DFT results

SCAN+rVV10 gives Li6FeCl8 Suzuki phase (remark: doubtful: the average over energy may be far from the value at the Fermi level itself, and can even change the other way) a density of states within about 0.4 eV of the Fermi energy of 0.280 states/eV per atom. r2SCAN gives a neutral germanium monovacancy in tetragonal V7Ge in I4/mmm (simulation box of 32 atoms) a density of states within about 0.4 eV of the Fermi energy of 1.227 states/eV per atom. BLYP gives a neutral copper monovacancy (13-fold site) in tetragonal TaCu3 in P4/mmm (simulation box of 32 atoms) a density of states within about 0.4 eV of the Fermi energy of 0.606 states/eV per atom. HSE12s gives a neutral Te-on-Se antisite (site 3 of 3) in TiMoSe3Te in P3m1 (24-atom cell) a density of states within about 0.4 eV of the Fermi energy of 0.195 states/eV per atom. r2SCAN gives a neutral Pd interstitial in Pd13Tl9 in P-3m1 (44-atom cell) a density of states within about 0.4 eV of the Fermi energy of 0.351 states/eV per atom. optB88-vdW gives neutral magnesium on the platinum site (site 5 of 5) in tetragonal Mg3ScPt12 in P4/mmm (simulation box of 32 atoms) a density of states within about 0.4 eV of the Fermi energy of 0.688 states/eV per atom. PBEsol predicts that ruthenium incorporated on the cobalt sublattice in delafossite PdCoO2 in R-3m (on 1 of 7 sublattice sites) has a density of states within about 0.4 eV of the Fermi energy of 0.484 states/eV per atom, a spin polarisation of the electronic states near the Fermi level of -9.58 %, a net spin magnetisation per cell of 0.528 Bohr magnetons and a largest atomic spin magnetic moment of 0.543 Bohr magnetons. HSE06 gives cubic V2W in Fd-3m a density of states within about 0.4 eV of the Fermi energy of 0.405 states/eV per atom, a VRH shear modulus G of 106.7 GPa, an E_Hill of 282.1 GPa, a C11 of 415.3 GPa, a C12 of 190.1 GPa and a C44 of 102.8 GPa. r2SCAN+D3(BJ) gives In substituting for Mo (site 2 of 2) in ZrMo3S8 in P-6m2 (1 in 9) a density of states within about 0.4 eV of the Fermi energy of 0.247 states/eV per atom. HSE06 predicts that silicon incorporated on the oxygen sublattice (4-fold site) in orthorhombic PbO2 (lead dioxide) in Pnma (on 1 of 16 sublattice sites) (remark: doubtful: the average over energy may be far from the value at the Fermi level itself, and can even change the other way) has a density of states within about 0.4 eV of the Fermi energy of 0.015 states/eV per atom. r2SCAN-L predicts that Si substituting for Al (next to 6 Al, 2 Mo, 2 Rh and 2 W) in WMoRhAl5 in P4/mmm (1 in 20) has a density of states within about 0.4 eV of the Fermi energy of 0.642 states/eV per atom. HLE17 gives tetragonal MgPt2Ga in P4/mmm a density of states within about 0.4 eV of the Fermi energy of 0.326 states/eV per atom. GFN1-xTB (tight binding) gives a neutral silicon monovacancy (site 2 of 4) in rhombohedral Ge7Si4C3 in R3m (simulation box of 42 atoms) a density of states within about 0.4 eV of the Fermi energy of 0.189 states/eV per atom. BLYP gives arsenic incorporated on the tin sublattice (site 2 of 2) in trigonal ordered Sn0.25Si0.75 in P3m1 (on 1 of 8 sublattice sites) a density of states within about 0.4 eV of the Fermi energy of 0.162 states/eV per atom. r2SCAN gives trigonal Hf12NiPd11Ga12 in P3 a density of states within about 0.4 eV of the Fermi energy of 0.368 states/eV per atom. HSE12s gives a neutral niobium monovacancy (site 3 of 3) in tetragonal ordered Ta0.375Nb0.625 in P4/mmm (simulation box of 32 atoms) a density of states within about 0.4 eV of the Fermi energy of 1.163 states/eV per atom.